Computed values

tetragonal ZrSiO$_{4}$ in I4$_{1}$/amd, K dopant on a Si site ($\mathrm{K_{Si}}$), with the pure elements as reservoirs; r2SCAN with HSE06 band edges (remark: not converged with the cell's size; not checked against measurements); formation energy with Fermi level in mid gap: 10.98 eV; most stable charge with Fermi level in mid gap: -3 e